{"formula": "hexagonal LuPdIn", "sg": "P-62m", "xc": "r²SCAN", "wavelength of the dip in R(λ) [nm]": 550, "minimum reflectance of the dip [%]": 49}
{"formula": "rhombohedral MgZr2Rh4Zn", "sg": "R-3m", "xc": "r²SCAN", "wavelength of the dip in R(λ) [nm]": 580, "minimum reflectance of the dip [%]": 34}